DFT results

1. PdSn$_2$ in Fm$\bar{3}$m, cubic, (111) facet: RPBE adsorption energy of C by RPBE 4.48 eV, adsorption energy of CH3 by RPBE 0.85 eV, adsorption energy of C less that of CH3 by RPBE 3.63 eV
2. RhIrGa$_2$ in P4/mmm, tetragonal, (100) facet: RPBE (remark: relaxed again to a volume 8% larger than its try's) adsorption energy of C by RPBE 2.86 eV, adsorption energy of CH3 by RPBE 0.82 eV, adsorption energy of C less that of CH3 by RPBE 2.04 eV
3. Mg3IrPd2 in Cmmm, (010) surface: RPBE adsorption energy of C by RPBE 3.50 eV, adsorption energy of CH3 by RPBE 0.98 eV, adsorption energy of C less that of CH3 by RPBE 2.53 eV
4. Ni2Sb2Te in P63mc, (0001) surface: RPBE adsorption energy of C by RPBE 3.93 eV, adsorption energy of CH3 by RPBE 1.02 eV, adsorption energy of C less that of CH3 by RPBE 2.91 eV
5. NpNi2BN in Cmcm, (010) surface: RPBE adsorption energy of C by RPBE 3.72 eV, adsorption energy of CH3 by RPBE 1.25 eV, adsorption energy of C less that of CH3 by RPBE 2.47 eV
6. CoNiSi in Pnma, orthorhombic, (013) facet: RPBE adsorption energy of C by RPBE 2.34 eV, adsorption energy of O by RPBE -0.12 eV, adsorption energy of C less that of O by RPBE 2.47 eV
7. YIrGa in Pnma, orthorhombic, (210) facet: RPBE adsorption energy of C by RPBE 2.78 eV, adsorption energy of O by RPBE -0.90 eV, adsorption energy of C less that of O by RPBE 3.68 eV
8. EuAgP in P6$_3$/mmc, hexagonal, (0001) facet: RPBE adsorption energy of C by RPBE 3.72 eV